Computed values

| formula | case | method | remark | log10 of the uptake rate on Ru(0001) over that on HfO2 (150 °C) | log10 of the uptake rate on Ru(0001) over that on HfO2 (250 °C) |
|---|---|---|---|---|---|
| clean Ru(0001) compared with amorphous HfO2 with an OH density of 6.7 nm⁻² | initial uptake of tetrakis(dimethylamido)hafnium after the inhibitor (dimethylamino)trimethylsilane (100 Pa; a layer with a one-molecule gap in each cell wherever it stays), precursor pressure of 10 Pa | transition-state theory on rev-vdW-DF2//r2SCAN+rVV10 (no better than guessing on published processes) | this method missed its lab check on sticking probabilities; first steps on ideal surfaces, not a film's selectivity; one patch of a glass that a learned potential made; this approach missed its lab check on selectivity; uptake on HfO2 is rough; uptake on Ru(0001) may be too high | 3.1 | 4.3 |